Calculated properties

1. Sn3Se4S2 (Cm): r2SCAN+D3(BJ) formation energy -0.48 eV/atom
2. AgFeSc2 (P4/mmm), (110) face, 6.6 Å film: PBEsol (remark: doubtful) surface energy σ 1.64 J m⁻²